Computed values

Calculations on the point defect V_Ag^{0} in tetragonal Ag2CdGeS4 (I-42m) (32-atom cell) with r2SCAN yield an average displacement of first-nearest-neighbor atoms away from the defect site of -0.151 Å and a largest host-atom relaxation distance of 0.170 Å.

Calculations on the point defect V_F^{0} in rhombohedral iridium aluminum fluoride (IrAlF6) (R-3) (32-atom cell) with HSE06 yield an average displacement of first-nearest-neighbor atoms away from the defect site of 0.049 Å and a largest host-atom relaxation distance of 0.261 Å.

With r2SCAN, we obtain for the point defect V_Cl^{0} (site 1 of 2) in rhombohedral lithium silver lead chloride (LiAgPb2Cl6) (R3) (40-atom cell) an average displacement of first-nearest-neighbor atoms away from the defect site of -0.194 Å and a largest host-atom relaxation distance of 1.006 Å.

With r2SCAN, we obtain for the point defect V_Cu^{0} (next to 8 Cu and 2 Si) in triclinic calcium copper silicide (CaCu11Si) (P-1) (26-atom cell) an average displacement of first-nearest-neighbor atoms away from the defect site of -0.049 Å and a largest host-atom relaxation distance of 0.088 Å.

With r2SCAN, we obtain for the point defect V_Mn^{0} in orthorhombic copper manganese tin selenide (CuMnSnSe4) (Imma) (28-atom cell) an average displacement of first-nearest-neighbor atoms away from the defect site of 0.020 Å and a largest host-atom relaxation distance of 0.206 Å.

Calculations on a neutral Mg vacancy in SrMgPdZn (R3m) (32-atom cell) with r2SCAN yield an average displacement of first-nearest-neighbor atoms away from the defect site of -0.426 Å and a largest host-atom relaxation distance of 1.023 Å.

Calculations on a neutral Ba vacancy in BaZnIn (C2/m) (24-atom cell) with r2SCAN yield an average displacement of first-nearest-neighbor atoms away from the defect site of -0.083 Å and a largest host-atom relaxation distance of 0.414 Å.

Calculations on the point defect V_N^{0} (site 3 of 5) in monoclinic Ga6N5As (Cm) (24-atom cell) with r2SCAN yield an average displacement of first-nearest-neighbor atoms away from the defect site of -0.077 Å and a largest host-atom relaxation distance of 0.226 Å.

Calculations on a neutral Pd-on-Sc antisite in Mg2Sc2Pd (I4/mmm) (25-atom cell) with r2SCAN yield an average displacement of first-nearest-neighbor atoms away from the defect site of 0.330 Å and a largest host-atom relaxation distance of 0.884 Å.

With r2SCAN, we obtain for the point defect Zn_Al^{0} in tetragonal calcium zinc aluminum silicide (CaZn2AlSi) (I-4m2) (25-atom cell) an average displacement of first-nearest-neighbor atoms away from the defect site of -0.012 Å and a largest host-atom relaxation distance of 0.025 Å.

Calculations on the point defect V_Y^{0} (14-fold site) in rhombohedral yttrium(II) oxide (R-3m) (28-atom cell) with r2SCAN yield an average displacement of first-nearest-neighbor atoms away from the defect site of 0.214 Å and a largest host-atom relaxation distance of 0.214 Å.

Calculations on the point defect V_Pd^{0} (next to 4 Co and 8 Pd) in tetragonal MnCoPd6 intermetallic (P4/mmm) (32-atom cell) with r2SCAN yield an average displacement of first-nearest-neighbor atoms away from the defect site of -0.048 Å and a largest host-atom relaxation distance of 0.088 Å.

Calculations on a neutral Co vacancy (next to 10 Co and 2 Ta) in TaCo8 (I4/mmm) (27-atom cell) with r2SCAN yield an average displacement of first-nearest-neighbor atoms away from the defect site of -0.011 Å and a largest host-atom relaxation distance of 0.130 Å.

With r2SCAN, we obtain for the point defect Ga_Ti^{0} in tetragonal Ti2Ga intermetallic (I4/mmm) (27-atom cell) an average displacement of first-nearest-neighbor atoms away from the defect site of -0.007 Å and a largest host-atom relaxation distance of 0.248 Å.

Calculations on the point defect V_Ni^{0} (next to 4 Al, 4 Cu and 6 Ni) in tetragonal Ni3CuAl2 intermetallic (P4/mmm) (24-atom cell) with r2SCAN yield an average displacement of first-nearest-neighbor atoms away from the defect site of -0.035 Å and a largest host-atom relaxation distance of 0.110 Å.

With r2SCAN, we obtain for the point defect V_Ra^{0} in rhombohedral radium strontium bromide (RaSrBr4) (R-3m) (24-atom cell) an average displacement of first-nearest-neighbor atoms away from the defect site of 0.051 Å and a largest host-atom relaxation distance of 0.095 Å.